Calculated properties

Compound & Space group & Case & Method & Work function Φ [eV] \\
\hline
A15 Nb3Te & - & (100) surface plane & DFT-r2SCAN & 3.8 \\
Co2FeLi & P4/mmm & (113) surface plane & DFT-r2SCAN & 3.0 \\
GaNbV2 & P42/mmc & (211) surface plane & DFT-r2SCAN & 4.0 \\
Bi2Br6La7 & Fm-3m & (111) surface plane & DFT-r2SCAN & 2.4 \\